Simulation summary

With DD-r2SCAN, we obtain for an As-for-O substitution in alpha-Al2O3 (R-3c) (minimum-energy configuration at every charge state) (remark: not checked against measurements) a (1+/0) defect level above the top of the valence band of 4.80 eV, a d(E_T − E_V)/dp, +1/0 level of 1 meV/GPa and a d(E_C − E_T)/dp, +1/0 level of 49 meV/GPa.
Calculations on a vacancy of Se in free-standing monolayer WSe2 (2H) under 2% biaxial compression with dielectric-dependent range-separated hybrid r2SCAN (remark: such values missed their lab check) yield an acceptor ionization energy (0/1-) of 2.04 eV, a (0/1-) defect level below the bottom of the conduction band of 0.63 eV and a charge-state transition energy E(0/-1) on the absolute vacuum scale of -3.66 eV.